Computed values

With r²SCAN + Boltzmann transport with a constant mean free path, we obtain for HfSb2 (P4/nmm, No. 129) (crystal structure from r2SCAN) (remark: not checked against measurements) a Δρ⊥/ρ0 (orbital, averaged over three axes, Bλ = 100 T·nm) of 1.5 %, a Δρ⊥/ρ0 (orbital, averaged over three axes, Bλ = 1000 T·nm) of 53 %, an orbital Δρ/ρ (B ∥ I, three-axis average, Bℓ = 100 T nm) of 0.50 % and an orbital Δρ/ρ (B ∥ I, three-axis average, Bℓ = 1000 T nm) of 7.7 %.
With HSE06 + Boltzmann transport with a constant mean free path, we obtain for CuAu3 (Pm-3m) (r2SCAN structure) (remark: not checked against measurements) a Δρ⊥/ρ0 (orbital, averaged over three axes, Bλ = 100 T·nm) of 2.9 %, a Δρ⊥/ρ0 (orbital, averaged over three axes, Bλ = 1000 T·nm) of 55 %, an orbital Δρ/ρ (B ∥ I, three-axis average, Bℓ = 100 T nm) of 0.59 % and an orbital Δρ/ρ (B ∥ I, three-axis average, Bℓ = 1000 T nm) of 12 %.